formula & symmetry & theory & remark & result & experimental value \\
\hline
Sb$_2$TbY(110) & P4/mmm, No. 123 & r²SCAN & - & surface energy 0.61 J/m2 & - \\
HfGeTe & P4/nmm & r²SCAN & - & formation energy -0.73 eV/atom & - \\
B$_{14}$Si$_3$Ta$_{11}$TiW & Pmmn, No. 59 & r²SCAN & - & formation energy -0.80 eV/atom & - \\
ordered Sn$_{0.1}$Si$_{0.9}$(041) & Cc, No. 9 & r²SCAN & may be polar & surface energy 1.36 J/m2 & - \\
magnesium carbonate (MgCO$_3$) & Pnma, No. 62 & r2SCAN+rVV10 & - & formation energy -2.22 eV/atom & MgCO3 (magnesite, R-3c): formation enthalpy -1095.8 kJ/mol, or -2.2714 eV/atom (298.15 K) \\
CoLaSi & P4/nmm, No. 129 & r²SCAN & - & density 6.19 g/cm³; energy above competing phases -69 meV/atom; cohesive energy 5.08 eV/atom; states at Fermi level 0.30 per eV per atom & - \\
Ca$_6$HgSn$_2$Te$_9$(2$\bar{1}$$\bar{1}$2) & P$\bar{3}$1m, No. 162 & r²SCAN & - & surface energy 0.29 J/m2 & - \\
Ca$_3$O$_8$Ta$_2$(02$\bar{1}$) & P$\bar{1}$, No. 2 & r²SCAN & - & adsorption energy of whole H2 in r2SCAN -0.10 eV & - \\